Computed values

Compound, Case, Method, Remark, Result
amorphous oxide of In and Zn in the atomic ratio 2:1, "Zn atom (neighbours O at 1.94, 1.95 and 1.97 Å; H at 1.78 Å; nearest metal Zn at 2.97 Å; 1.78 Å from the defect) at an O vacancy holding two H (charge 0; as two H on metals; the missing O was bonded to 2 In and 2 Zn; nearest metals In at 2.1 Å, Zn at 2.2 Å, Zn at 2.3 Å, In at 2.3 Å and Zn at 3.3 Å)", HSE06 on r2SCAN geometries, such values missed their lab check; a learned potential made the glass, quadrupole coupling C_Q of ⁶⁷Zn 29.5 MHz; field-gradient asymmetry η 0.61
amorphous oxide with a metal composition of In:Ga:Zn = 2:1:1, "Zn atom (bonded to 4 O; to 5 O without the defect; 2.11 Å from the defect) at an O vacancy (charge 0; the missing O was bonded to 3 In and 1 Zn; nearest metals In at 1.8 Å, In at 2.0 Å, Zn at 2.1 Å, In at 2.6 Å and Ga at 3.3 Å)", r²SCAN, such values missed their lab check; a learned potential made the glass, quadrupole coupling C_Q of ⁶⁷Zn 14.8 MHz; field-gradient asymmetry η 0.51
amorphous In-Ga-Zn oxide (In:Ga:Zn = 1:1:2), "Zn atom (bonded to 4 O; 3.22 Å from the defect) at an O vacancy holding one H (charge -1; as H on metal; the missing O was bonded to 1 In, 1 Ga and 2 Zn; nearest metals In at 1.7 Å, In at 2.1 Å, Zn at 2.2 Å, Ga at 2.7 Å and Zn at 3.2 Å)", HSE06 on r2SCAN geometries, "such values missed their lab check; a learned potential made the glass; metals trap two of the electrons, and in HSE06 such forms are almost never as stable as charge +1; includes a lasting rearrangement of the glass", quadrupole coupling C_Q of ⁶⁷Zn 14.2 MHz
InGaZnO4 with an amorphous structure, "Zn atom (bonded to 4 O; 3.83 Å from the defect) at interstitial H (charge +1; as a hydroxyl; nearest metals Zn at 2.3 Å, Ga at 2.5 Å, Zn at 2.6 Å, Ga at 2.7 Å and Zn at 3.4 Å)", HSE06 on r2SCAN geometries, such values missed their lab check; a learned potential made the glass, quadrupole coupling C_Q of ⁶⁷Zn 30.3 MHz
amorphous oxide with a metal composition of In:Ga:Zn = 2:1:3, "Zn atom (bonded to 4 O; 3.04 Å from the defect) at interstitial H (charge -1; as H on metal; nearest metals Zn at 1.7 Å, In at 2.0 Å, Zn at 3.0 Å, In at 3.0 Å and Zn at 3.5 Å)", r²SCAN, such values missed their lab check; a learned potential made the glass; usually not the lowest form at this charge, quadrupole coupling C_Q of ⁶⁷Zn -33.4 MHz; field-gradient asymmetry η 0.36
amorphous In-Ga-Zn oxide (In:Ga:Zn = 4:2:3), "Zn atom (bonded to 4 O; to 5 O without the defect; 2.32 Å from the defect) at an O vacancy (charge +2; the missing O was bonded to 2 In, 1 Ga and 1 Zn; nearest metals In at 2.0 Å, Zn at 2.3 Å, Ga at 2.3 Å, In at 2.7 Å and In at 3.4 Å)", LAK on r2SCAN geometries, such values missed their lab check; a learned potential made the glass; the structure isn't a minimum in HSE06, quadrupole coupling C_Q of ⁶⁷Zn 32.5 MHz
amorphous oxide with a metal composition of In:Ga:Zn = 1:3:6, "Zn atom (bonded to 4 O; 3.25 Å from the defect) at an O vacancy holding one H (charge +1; as H on metal; the missing O was bonded to 1 Ga and 3 Zn; nearest metals Zn at 1.7 Å, Zn at 1.9 Å, Zn at 2.2 Å, Ga at 2.9 Å and Zn at 2.9 Å)", r²SCAN, such values missed their lab check; a learned potential made the glass, quadrupole coupling C_Q of ⁶⁷Zn 20.7 MHz; field-gradient asymmetry η 0.60
amorphous oxide with a metal composition of In:Ga:Zn = 1:1:4, "Zn atom (bonded to 4 O; 3.04 Å from the defect) at interstitial H (charge -1; as H on metal; nearest metals In at 1.8 Å, In at 2.0 Å, Zn at 3.0 Å, Zn at 3.0 Å and Zn at 3.2 Å)", LAK on r2SCAN geometries, such values missed their lab check; a learned potential made the glass; usually not the lowest form at this charge; includes a lasting rearrangement of the glass, quadrupole coupling C_Q of ⁶⁷Zn -9.6 MHz
amorphous oxide of In and Zn in the atomic ratio 1:5, "Zn atom (bonded to 4 O; to 5 O without the defect; 2.27 Å from the defect) at an O vacancy holding one H (charge +1; as H on metal; the missing O was bonded to 4 Zn; nearest metals Zn at 1.8 Å, Zn at 1.8 Å, Zn at 2.4 Å, Zn at 2.9 Å and Zn at 3.1 Å)", LAK on r2SCAN geometries, such values missed their lab check; a learned potential made the glass, quadrupole coupling C_Q of ⁶⁷Zn -21.4 MHz
amorphous In-Zn oxide (In:Zn = 1:2), "Zn atom (bonded to 4 O at 1.89 to 2.04 Å), defect-free, quenched sample 1", r²SCAN, such values missed their lab check; a learned potential made the glass, quadrupole coupling C_Q of ⁶⁷Zn -18.1 MHz; field-gradient asymmetry η 0.87
amorphous oxide with a metal composition of In:Ga:Zn = 5:1:6, "Zn atom (bonded to 5 O; 2.79 Å from the defect) at interstitial H (charge +1; as a hydroxyl; nearest metals Zn at 2.6 Å, Zn at 2.6 Å, In at 2.6 Å, Zn at 2.8 Å and Zn at 2.8 Å)", HSE06 on r2SCAN geometries, such values missed their lab check; a learned potential made the glass; includes a lasting rearrangement of the glass, quadrupole coupling C_Q of ⁶⁷Zn -17.9 MHz
amorphous oxide of In and Zn in the atomic ratio 1:3, "Zn atom (bonded to 5 O at 2.01 to 2.15 Å), quenched structure 1, no defects", r²SCAN, such values missed their lab check; a learned potential made the glass, quadrupole coupling C_Q of ⁶⁷Zn 10.8 MHz; field-gradient asymmetry η 0.51
amorphous Ga-Zn oxide (Ga:Zn = 2:1), "Zn atom (bonded to 4 O; 2.73 Å from the defect) at interstitial H (charge -1; as a hydroxyl; nearest metals Zn at 2.6 Å, Zn at 2.6 Å, Zn at 2.6 Å, Zn at 2.7 Å and Zn at 2.7 Å)", r²SCAN, "such values missed their lab check; a learned potential made the glass; metals trap two of the electrons, and in HSE06 such forms are almost never as stable as charge +1; includes a lasting rearrangement of the glass", quadrupole coupling C_Q of ⁶⁷Zn 30.4 MHz; field-gradient asymmetry η 0.30
amorphous oxide with a metal composition of In:Ga:Zn = 2:1:2, "Zn atom (bonded to 4 O; 2.44 Å from the defect) at interstitial H (charge -1; as H on metal; nearest metals Zn at 1.8 Å, In at 1.9 Å, Zn at 2.4 Å, In at 3.3 Å and Zn at 3.4 Å)", HSE06 on r2SCAN geometries, such values missed their lab check; a learned potential made the glass; usually not the lowest form at this charge, quadrupole coupling C_Q of ⁶⁷Zn 19.3 MHz
amorphous oxide with a metal composition of In:Ga:Zn = 5:1:3, "Zn atom (bonded to 4 O; 3.83 Å from the defect) at an O vacancy (charge +2; the missing O was bonded to 3 In and 1 Zn; nearest metals In at 2.3 Å, In at 2.3 Å, Zn at 2.6 Å, In at 2.6 Å and In at 3.7 Å)", r²SCAN, "such values missed their lab check; a learned potential made the glass; the sign means little, as η is near 1", quadrupole coupling C_Q of ⁶⁷Zn 18.1 MHz; field-gradient asymmetry η 0.94
amorphous oxide of Ga and Zn in the atomic ratio 1:2, "Zn atom (bonded to 4 O at 1.92 to 2.02 Å) (the higher in coupling of 2 such), quenched structure 1, no defects", LAK on r2SCAN geometries, such values missed their lab check; a learned potential made the glass, quadrupole coupling C_Q of ⁶⁷Zn 18.7 MHz